* Cs2CuInBr6 (Fm-3m, No. 225): SevenNet-0 (machine-learned potential) (remark: without LO-TO splitting) highest zone-center phonon frequency 144 cm⁻¹